First-principles data

- Ge2SSe, sheet: WC (remark: without LO-TO splitting) highest optical phonon frequency at Γ 307 1/cm
- Sc2Se2Te [I-4m2]: PBEsol density ρ 4.468 g/cm³, mean NN distance 2.637 Å, cell length a 4.081 Å, unit-cell edge length c 16.75 Å, mean distance between the Sc site and its first-shell neighbors 2.706 Å